DFT results

Compound	Theory	Remark	Formation energy of the Mo vacancy [eV]	Formation energy of the Mo self-interstitial [eV]
Mo self-diffusion along the Σ13 (510)[001] symmetric tilt grain boundary in bcc Mo	r2SCAN	this method missed its lab check	1.25	1.45